formula & symmetry & method & remark & frequency of the lowest Γ-point optical mode (negative values denote imaginary frequencies) [cm-1] \\
\hline
Mg3Co2Ga & P4/mmm & HSE06 hybrid DFT & doubtful: it relaxed to a cell whose proportions differ from the given one's by over 8% & 97.55 \\